DFT results

Formula	Space group	System	Theory	Remark	Result	observed
Pt3SSe5	Cm	As substituting for Se (site 5 of 5), 1 in 15	rev-vdW-DF2	-	density of states within about 0.4 eV of the Fermi level 0.255 states/eV per atom	-
AuIn₄	Ccce	(110) slab, t_film = 11.4 Å	PBEsol	-	density of states within about 0.2 eV of the Fermi level 0.388 states/eV per atom	-
NZr	P6₃/mmc	(101̄0) slab, t_film = 11.0 Å	r2SCAN	doubtful: it includes the strain energy of another functional's geometry	surface energy 2.21 J/m2	-
CdHgTe2	P-4m2	-	PBEsol	-	bulk modulus 42 GPa	-
Ta2TiMoC2	P3m1	-	PBEsol	-	density of states within about 0.4 eV of the Fermi level 0.522 states/eV per atom	-
bcc Mo	-	(311) slab, t_film = 3.8 Å	PBEsol	-	surface energy 3.26 J/m2	Mo (bcc, Im-3m): mean surface energy = 2.2 J/m²
KLiTi4O8	F-43m	neutral O vacancy (4-fold site), 28-atom cell	vdW-DF-C09	-	density of states within about 0.4 eV of the Fermi level 0.444 states/eV per atom	-
B1 ClNa	-	(110) slab, t_film = 8.1 Å	MS2	doubtful: it includes the strain energy of another functional's geometry	surface energy 0.35 J/m2	ClNa (Fm-3m): surface energy = 0.3 J/m² (experimental)
Ba₃In₂O₆	I4/mmm	(101) slab, t_film = 8.2 Å	PBEsol	-	ionization energy 4.60 eV	-
AlB₂GaN₄	P3m1	neutral Al antisite on the B site (Al_B) (4-fold site), 32-atom supercell	PBE	-	calculated widest gap near the Fermi level 3.440 eV; calculated gap between filled and empty levels 3.440 eV	-
TiNbO4	Cm	-	LDA	doubtful	density of states within about 0.4 eV of the Fermi level 0.363 states/eV per atom	-
Cr₂MnO₄	I4₁/amd	Bi-for-Mn substitution (Bi_Mn), substituted fraction x = 1/4	PBEsol	-	lattice constant a 5.996 Å; lattice constant c 8.463 Å; mean distance from the doped site to its 4 nearest neighbours 2.188 Å; change in volume per atom 4.742 %	-
Si₂TaTi	R3̄m	neutral vacancy on the Si sublattice (V_Si), pure-element reservoirs, 28-atom supercell	PET-OMat-S (machine-learned potential)	-	formation energy 1.73 eV	-
alpha-Co	P6₃/mmc	(0001) slab, t_film = 11.9 Å	PBEsol	-	mean distance to the nearest neighbour 2.397 Å; distance between the film's outermost nuclei 9.833 Å; shortest distance between two atoms 2.390 Å	-
CdHgSe₃Zn	P3m1	(112̄0) slab, t_film = 6.4 Å	PBE	-	ionization energy 5.58 eV	-
AsGaInSb	P3m1	S-for-As substitution (S_As), substituted fraction x = 1/9	PET-OMAD-S (machine-learned potential)	-	substitution energy -0.12 eV	-